At the revTPSS level, Fe2Mn (C2/m, #12) shows a total magnetic moment per atom of 0.00 Bohr magnetons per atom.
According to DFT (PBE), Co3W (Pm-3m, #221) has an electronic DOS in a window of about ±0.2 eV centered on the Fermi energy of 0.751 states/eV per atom, a ⟨v_F⟩ of 2.337 10⁵ m/s, a degree of spin polarisation around E_F of -5.56 % and a highest spin moment of any atom of 0.226 μ_B.
According to RPBE, Ni2LaGe2 (I4/mmm, #139) (at p = 8 GPa) has an electronic DOS in a window of about ±0.2 eV centered on the Fermi energy of 0.744 states/eV per atom.
According to MACE-MPA-0 (machine-learned potential), LiNa3Cl4 (P-43m, #215) has a Voigt–Reuss–Hill shear modulus of 4.04 GPa, a Young's modulus (Voigt–Reuss–Hill average) of 11.32 GPa, an elastic constant C11 of 21.16 GPa, an elastic constant C12 of 18.02 GPa, an elastic constant C44 of 7.45 GPa and an isotropic Poisson ratio (VRH) of 0.401.
At the DFT (LDA) level, PbInTe (R-3m, #166) shows an electronic DOS in a window of about ±0.2 eV centered on the Fermi energy of 0.130 states/eV per atom.
At the PBE0 level, PX-phase TiPbO3 shows a theoretical electronic band gap of 4.09 eV.
According to DFT (PBEsol), Ca3O2Se (I4/mmm, #139) has a ΔE_f of -2.38 eV/atom.
At the SCAN level, MnPd (Pm-3m, #221) (in the HgMn lattice) shows a total magnetic moment per atom of 0.00 Bohr magnetons per atom.
According to PET-OMat-S (machine-learned potential), NiPt3GeSi3 (Pm, #6) has a bulk elastic modulus of 161 GPa.
At the SevenNet-0 (machine-learned potential) level, SnSb2O6 (R3, #146) (R3 ordering, 50% unlike pairs) shows a volume per atom of 15.4 A^3/atom.
At the DFT (PBEsol) level, beta-quartz GeO2 (P6_222, #180) (at p = 4 GPa) (remark: doubtful) shows a cell parameter along the c axis of 5.898 Å, a mean nearest-neighbor separation of 1.724 Å, a minimum first-shell coordination distance d_min of O of 1.724 Å and a d_max from O to its first coordination shell of 1.724 Å.
According to MACE-MPA-0 (machine-learned potential), NiPdCo2 (P-6m2, #187) has a bulk elastic modulus of 204 GPa.